crystal, space group, case, functional, nearest-neighbor distance averaged over all atoms [Å], separation of the outermost nuclei along the surface normal [Å], average interlayer spacing [Å]
ScBiSb2Se6, Cm, "sheet, 2 layers", HSE06+D3, 2.714, 16.58, 9.802